Formula, Symmetry, Method, Result
H4HfV2, I41/a, r2SCAN, density ρ 8.33 g/cm3; ΔE vs. competing phases 38 meV/atom; cohesive energy of the solid 3.93 eV/atom; density of states at the Fermi energy 0.44 per eV per atom
NiVO4, Cmcm, r2SCAN+U, density ρ 4.30 g/cm3